When MnGaAl (P4/mmm) is calculated with DFT (r2SCAN), the density is 5.54 g/cm³, the cohesive energy is 3.37 eV/atom and the states at Fermi level is 0.392 per eV per atom.

We ran DFT (r2SCAN) on Sr2SmNbO6 (P2_1/c) and found that its density is 5.88 g/cm³ and its energy above competing phases is -10 meV/atom.